Calculations on Ni₄CoGd (Cmmm) with WC (remark: doubtful: it includes the strain energy of another functional's geometry) yield a mixing enthalpy with respect to P6/mmm GdNi₅ and P6/mmm GdCo₅ of 11.05 meV per atom.